DFT results

* Al2InSb3 (P3m1, trigonal): DFT (PBEsol) computed minimum direct energy gap 0.518 eV